DFT results

HSE06 gives the (100) surface of Ca3Cu2Al7 (space group C2/m) (13.5 Å film) an electronic DOS in a window of about ±0.2 eV centered on the Fermi energy of 0.359 states/eV per atom. r2SCAN gives the Ti2VSi3(010) surface (space group Amm2) (d_slab = 7.5 Å) an electronic DOS in a window of about ±0.2 eV centered on the Fermi energy of 0.644 states/eV per atom. HSE06 gives the (0001) surface of Co3Ni (space group P63/mmc) (7.9 Å film) (remark: doubtful: the cells may be in different spin or electronic states, so their differences needn't come from the stated change) an electronic DOS in a window of about ±0.2 eV centered on the Fermi energy of 0.216 states/eV per atom, a spin polarisation in the vicinity of the Fermi level of 8.23 % and a max. atomic spin moment m_s of 2.159 μB. LDA gives the TaNbSn(100) surface (space group I4mm) (d_slab = 3.5 Å) (remark: doubtful) an electronic DOS in a window of about ±0.2 eV centered on the Fermi energy of 0.943 states/eV per atom. PBEsol gives the Sc2Au2Zn3(100) surface (space group C2/m) (d_slab = 4.4 Å) an electronic DOS in a window of about ±0.2 eV centered on the Fermi energy of 0.794 states/eV per atom. r2SCAN+SOC gives the (110) surface of La2PdAl2 (space group C2/m) (8.4 Å film) an electronic DOS in a window of about ±0.2 eV centered on the Fermi energy of 0.749 states/eV per atom. PBEsol gives the Ca3Mg2Ag(110) surface (space group P4/mmm) (d_slab = 7.9 Å) an electronic DOS in a window of about ±0.2 eV centered on the Fermi energy of 0.882 states/eV per atom. HSE06 predicts that SrNi2Sb2 (space group P4/nmm) has an electronic DOS in a window of about ±0.2 eV centered on the Fermi energy of 0.461 states/eV per atom. TASK gives the AgAl(100) surface (space group P4/nmm) (d_slab = 5.7 Å) an electronic DOS in a window of about ±0.2 eV centered on the Fermi energy of 0.349 states/eV per atom. HSE06 gives Ba2PtAl (space group R3m) an electronic DOS in a window of about ±0.2 eV centered on the Fermi energy of 0.872 states/eV per atom. PBEsol+SOC predicts that the IrCo2Pt(100) surface (space group P4/nmm) (d_slab = 3.7 Å) has an electronic DOS in a window of about ±0.2 eV centered on the Fermi energy of 1.612 states/eV per atom, a max. atomic spin moment m_s of 1.891 μB and a largest magnitude of the atomic orbital moment μ_L of 0.095 μB. PBEsol predicts that the Mg2Sc3Cu(110) surface (space group P4/mmm) (d_slab = 6.9 Å) (remark: doubtful) has an electronic DOS in a window of about ±0.2 eV centered on the Fermi energy of 1.289 states/eV per atom. PBEsol gives the ScPd2AgGa2(11-20) surface (space group P-3m1) (d_slab = 8.8 Å) an electronic DOS in a window of about ±0.2 eV centered on the Fermi energy of 0.485 states/eV per atom. BEEF-vdW predicts that the Fe5AlSi4(101) surface (space group P4/mmm) (d_slab = 10.8 Å) has an electronic DOS in a window of about ±0.2 eV centered on the Fermi energy of 0.444 states/eV per atom, a spin polarisation in the vicinity of the Fermi level of -4.33 % and a max. atomic spin moment m_s of 2.235 μB. HSE06 predicts that the IrRh2Co4(100) surface (space group C2/m) (d_slab = 4.2 Å) has an electronic DOS in a window of about ±0.2 eV centered on the Fermi energy of 0.340 states/eV per atom, a spin polarisation in the vicinity of the Fermi level of -8.71 % and a max. atomic spin moment m_s of 2.337 μB. r2SCAN predicts that the RuCo2Ni2(100) surface (space group C2/m) (d_slab = 3.6 Å) has an electronic DOS in a window of about ±0.2 eV centered on the Fermi energy of 1.304 states/eV per atom, a spin polarisation in the vicinity of the Fermi level of -45.89 % and a max. atomic spin moment m_s of 1.941 μB.